First-principles data

formula & space group & system & expt. & method & remark & result \\
\hline
Ba3NiIr2O9 & P63/mmc & - & - & r2SCAN & - & calculated band gap with spin-orbit coupling 0.00 eV \\
B-Ta2O5 & #15 & Mn dopant on a Ta site & - & r2SCAN with HSE06 band edges & - & transition level above valence band (-2/-3) 3.42 eV; transition level below conduction band (-2/-3) 1.27 eV \\
CuAlxIn1−xSe2 (x = 0.25) & #122 & random solid solution & - & r2SCAN & - & formation energy -0.60 eV/atom \\
monoclinic Ga2O3 & - & Mg dopant on a Ga site, site 4i at 0.34 0 0.19 & - & HSE06 & further charges may be stable & zero phonon line (electron capture at charge 0) 3.40 eV; relaxation energy (electron capture at charge 0) 1.26 eV; mean phonon energy (electron capture at charge 0) 53 meV; lower bound on the Huang Rhys factor (electron capture at charge 0) 23.7; classical barrier to nonradiative capture (electron capture at charge 0) 0.90 eV; emission peak if radiative (electron capture at charge 0) 2.13 eV \\
SnS2(100) slab & #227 & SnS2-terminated, with SnS2 beneath, from the bulk band edges & SnS2 (P-3m1): electron affinity 4.2 eV & r2SCAN & - & electron affinity 5.23 eV \\
GeO2 & #136 & Zn diffusing interstitially, rutile, charge state +2 & - & HSE06 & - & migration barrier (along [0 0 1]) 0.06 eV \\
Ti3AlC2 MAX phase & - & dilute solid solution of platinum & - & r2SCAN & it replaces Al; with a chemical potential of -0.78 eV for the replaced atom & heat of solution from its element -1.09 eV \\
ordered InSb0.25As0.75 & #215 & dilute solid solution of palladium & - & r2SCAN+rVV10 & it replaces As; with a chemical potential of -0.72 eV for the replaced atom & heat of solution from its element 1.00 eV \\
H-type La2Si2O7 & - & Al dopant on a Si site, site 2i at 0.16 0.19 0.41 & - & r2SCAN with HSE06 band edges & - & zero phonon line (electron capture at charge 0) 5.45 eV; relaxation energy (electron capture at charge 0) 1.29 eV; mean phonon energy (electron capture at charge 0) 56 meV; lower bound on the Huang Rhys factor (electron capture at charge 0) 22.9; classical barrier to nonradiative capture (electron capture at charge 0) 3.35 eV; emission peak if radiative (electron capture at charge 0) 4.16 eV \\
ordered Ba0.5Sr0.5TiO3(100) slab & #107 & terminated by a half layer of O, with BaSrTi2O2 beneath, from the bulk band edges & - & HSE06 & - & electron affinity 3.59 eV \\
Sc5Rh4Si10(221) slab & #127 & terminated by 2 Si, with Sc beneath & - & r2SCAN & - & work function 4.01 eV \\
Mn3PSe8 & #166 & - & - & r2SCAN+rVV10 & - & layer electron affinity 5.31 eV; layer net moment 8.01 μB per formula unit; layer thickness between outermost nuclei 2.81 Å; layer strain when freed -0.3 %; layer spacing in the crystal 5.96 Å; shortest contact between layers 3.78 Å \\